At the hybrid DFT (HSE06) level, a (101) slab of Co2 Fe6 N1 (about 8 Å thick (on the ordered crystal's own axes), with Ni for the outermost Co) shows a calculated band gap E$_g$ of 0.00 eV.
At the DFT (PBEsol) level, Ge2 Mg2 Se3 Te1 in Cm shows a V/N of 22.2 A^3/atom.
At the PET-MAD-S 1.6 (machine-learned potential) level, Ag4 Se5 Sn2 in R$\bar{3}$m shows a V/N of 25.4 A^3/atom.
At the hybrid DFT (HSE06) level, a neutral Hf-on-Sn antisite (site 1 of 2) in HfSn2GeO8 in Cm (36-atom cell) shows an average outward displacement of the defect's nearest neighbors of 0.018 Å and a maximum host-atom displacement of 0.045 Å.
According to PET-MAD-S 1.6 (machine-learned potential), a Sr substitutional on K in Ge1 K1 Te3 in P$\bar{1}$ (1 in 6) has a ΔE$_{sub}$ of -1.29 eV.
According to MVS, Y6BSe3S2 in C2/m has a density of states N(E) averaged over approximately E$_F$ ± 0.4 eV of 0.327 states/eV per atom.
According to GFN1-xTB (tight binding), Sn3Si5 in P3m1 has an elastic stiffness c44 of 11.09 GPa, a Poisson's ratio (Voigt–Reuss–Hill average) of 0.361 and an empirically estimated Vickers hardness of 2.665 GPa.
At the hybrid DFT (HSE06) level, a W substitutional on Nb (5-fold site) in γ-Nb$_4$N$_3$ in I4/mmm (1 in 20) (remark: doubtful: it includes the strain energy of another functional's geometry) shows a ΔE$_{sub}$ of 2.07 eV.
According to hybrid DFT (HSE06), CsRb3Sr4Sb4 in I4mm has a directional harmonic mean hole mass ⟨1/m$_h$*⟩⁻¹ of 0.914 m_0, a Hill shear modulus of 6.99 GPa, a Young's modulus E in the Hill approximation of 18.33 GPa, an alloy formation enthalpy from the P4/nmm parent compounds RbSrSb and CsSrSb of 1.162 meV/atom, a Poisson's ratio (Voigt–Reuss–Hill average) of 0.310 and an isotropic aggregate V$_P$ of 2.646 km s⁻¹.
According to MACE-MPA-0 (machine-learned potential), Ca2 Co1 Cu2 O5 in Cmmm (remark: doubtful: the cell and its end members may not have kept one structure) has an alloy formation enthalpy from the Cmmm parent compounds Ca$_2$Cu$_3$O$_5$ and Ca$_2$Co$_3$O$_5$ of 2.675 meV/atom.
According to DFT (PBEsol), the (0001) face of Ge1 Si5 in R32 (12.7 Å film, hydrogen-capped) has an ionization potential of 4.44 eV.
According to SCAN, a Sr substitutional on Ba in Ba1 O4 U1 in Pbcm (1 in 4) (remark: doubtful: it includes the strain energy of another functional's geometry) has a ΔE$_{sub}$ of 0.14 eV.